1. CH7F5N6O2S (space group P-1, No. 2), at 2 GPa: r²SCAN+D3(BJ) lattice constant a 6.609 angstrom, b 7.307 angstrom, c 8.282 angstrom, density 2.298 g/cm^3, mean nearest-neighbour distance 1.231 angstrom, distance from oxygen to the closest atom in its first coordination shell 1.242 angstrom
2. TiW2AlC2 (space group P6_3/mmc, No. 194), +3% (0001) biaxial strain: DFT (PBEsol) electronic DOS in a window of about ±0.4 eV centered on the Fermi energy 0.450 states/eV per atom, elastic strain energy 30.23 meV per atom, mean in-plane normal stress in the tension-positive convention 12.59 GPa
3. ScBi2SeS3Cl (space group Cm, No. 8), (001) plane strained biaxially by +1.5%, remaining dimensions unchanged: PET-OMat-S+D3(BJ) (machine-learned potential) (remark: doubtful: it relaxed to a cell whose proportions differ from the given one's by over 8%) elastic strain energy 4.136 meV per atom, mean in-plane normal stress in the tension-positive convention 1.841 GPa
4. BaSrCu2Se2F2 (space group P4mm, No. 99): hybrid DFT (HSE06) lowest photon energy hν with α ≥ 10 μm⁻¹ 3.486 eV, reflectance (589 nm) 18.88 %, refractive index at 589 nm 2.537, Im(ñ) at 589 nm 0.000, refractive index at 193 nm 2.243, Im(ñ) at 193 nm 1.466